First-principles data

Task: estimate the MACE-MPA-0 (machine-learned potential) result for ScCdPd4 in F-43m (in the unit cell of ScCdNi4).
Answer: frequency of the lowest Γ-point optical mode (negative values denote imaginary frequencies) -105.0 cm-1

Task: estimate the r2SCAN meta-GGA result for ordered Mg0.2Hg0.8S0.2Te0.8 in Imm2 (-3% strain along [001], no Poisson relaxation) (remark: without LO-TO splitting).
Answer: highest phonon wavenumber at q = 0 (without LO–TO splitting) 331 cm-1

Task: estimate the PET-OMAD-S (machine-learned potential) result for LaPdP in P-6m2.
Answer: elastic modulus C44 40.03 GPa, VRH Poisson's ratio 0.319, isotropic aggregate V_P 4.709 km/s, isotropic aggregate V_S 2.429 km/s and Debye temperature from elastic constants 296.0 K

Task: estimate the DFT (PBEsol) result for ordered Mg0.5Zn1.5Pd in P6/mmm.
Answer: frequency of the lowest Γ-point optical mode (negative values denote imaginary frequencies) 25.18 cm-1, ρ_ph(300 K) in the ab plane 13.86 μΩ·cm, phonon-induced electrical resistivity in the c direction at room temperature 5.671 μΩ·cm, electron-phonon interaction constant lambda 0.362 and electron mean free path λ (300 K) 12.98 nm

Q: What does DFT (PBEsol) give for tetragonal CaWO4 (+3% strain along [001], no Poisson relaxation)?
A: The calculated min. direct gap is 4.115 eV.

Q: What does LMBJ give for SrCa2O3 in Immm?
A: The calculated min. direct gap is 4.959 eV.

Q: What does rMS-RPBEl give for BaS2 in I4/mcm (in the unit cell of SrS2)?
A: The calculated min. direct gap is 2.212 eV.

In the lab, Hg0.25Cd0.75Te (alloy, F-43m) shows an optical gap of 1.15 eV (film, electrodeposited as x = 0.72, annealed at 300 C with Hg loss, optical absorption).
Q: What does HSE06 hybrid DFT give for ordered Hg0.25Cd0.75Te in Amm2?
A: The calculated min. direct gap is 0.973 eV.

Task: estimate the DFT (PBEsol) result for Zr6C2N in P-31m.
Answer: volume per atom 16.5 Å3/atom

Q: What does DFT (PBEsol) give for BaMgPt2In in I-4m2?
A: The formation energy from the elements is -0.71 eV/atom.

Task: estimate the DFT (PBEsol) result for CdAl2O4 in P-42m.
Answer: G_H 37.31 GPa, Young's modulus E in the Hill approximation 100.4 GPa, elastic modulus C11 134.7 GPa, elastic modulus C12 109.4 GPa and elastic modulus C13 79.47 GPa

Task: estimate the r2SCAN meta-GGA result for Ca4PI5 in C2/m (remark: without LO-TO splitting).
Answer: highest phonon wavenumber at q = 0 (without LO–TO splitting) 268 cm-1

Task: estimate the r2SCAN meta-GGA result for HfNi5Al4 in P4/mmm.
Answer: electrical resistivity at 300 K 12.1 μΩ·cm

Task: estimate the rev-vdW-DF2 result for Ba4Tl3InAs4 in Cm (remark: doubtful: it includes the strain energy of another functional's geometry).
Answer: formation energy from the elements -0.74 eV/atom

Task: estimate the r2SCAN meta-GGA result for CdSiF6 in R-3 (under biaxial strain of +2% in the (10-10) plane, other dimensions fixed).
Answer: elastic strain energy 2.524 meV per atom and average in-plane normal stress (+ tensile, − compressive) 1.555 GPa

Q: What does DFT (PBEsol) give for SrHfSe3 in P-1 (on the lattice of BaHfSe3) (remark: without LO-TO splitting)?
A: The highest phonon wavenumber at q = 0 (without LO–TO splitting) is 222 cm-1.